| compound | space group | case | measured | functional | band gap by HSE06 with 10% exact exchange [eV] |
|---|---|---|---|---|---|
| OsSbS | #14 | share: 10 | band gap = 1.2 eV (thermal gap, from data above 700 K, resistivity vs temperature) | HSE06 with 10% exact exchange | 1.47 |